r2SCAN meta-GGA gives IrPd₅ (space group Cmmm, orthorhombic) an E_form of 0.10 eV per atom. r2SCAN meta-GGA predicts that Y₂PdCu₄Ga₃ (space group P-4m2, tetragonal) has an E_form of -0.46 eV per atom. r²SCAN+rVV10 gives 2H-TaSe₂ (space group P6₃/mmc, hexagonal) a m*_DOS (electrons) of 4.6 m_e, a conduction band effective density of states Nc at room temperature of 2.5e+20 cm^-3, an energy separation to the next conduction band of the same spin of 0.00 eV, a hole eff. mass of 1.4 m_e, a m*_DOS,h of 4.7 m_e and an effective density of states in the valence band at room temperature of 2.5e+20 cm^-3. r2SCAN meta-GGA predicts that Na₃Sr(BO₃)₂ (space group P-3m1, trigonal) has a ⟨q_Bader⟩(Na) of 0.89 e, a ⟨q_Bader⟩(Sr) of 1.65 e, a ⟨q_Bader⟩(B) of 2.40 e and a ⟨q_Bader⟩(O) of -1.52 e. r2SCAN meta-GGA gives Y2Ir4AlSi3 (space group P-4m2) a real dielectric function ε1(633 nm) of -0.12 and an absorptive part ε2 of the complex permittivity for 633 nm light of 16. r2SCAN meta-GGA predicts that Ca₂InSbO₆ (space group P2₁/c, monoclinic) has an EFG tensor eigenvalue Vzz for Ca of -2.73 ×10²¹ V/m², an asymmetry parameter η of the Ca EFG tensor of 0.30, a Ca quadrupolar coupling constant CQ (absolute value) of 2.69 MHz, a highest zero-field quadrupole resonance frequency of the Ca nuclei of 0.571 MHz, an EFG tensor eigenvalue Vzz for In of -2.10 ×10²¹ V/m² and an asymmetry parameter η of the In EFG tensor of 0.80. r2SCAN meta-GGA predicts that TiMnIrGe (space group F-43m, cubic) has a Mn–Ge nearest-neighbor distance of 2.58 Å, a Ti–Ir nearest-neighbor distance of 2.58 Å and a Ti–Mn nearest-neighbor distance of 2.58 Å. r2SCAN meta-GGA predicts that WRuPd (space group Cmcm, orthorhombic) has an avg. Bader vol. (W) of 14.0 Å³, an avg. Bader vol. (Ru) of 14.9 Å³ and an avg. Bader vol. (Pd) of 15.1 Å³.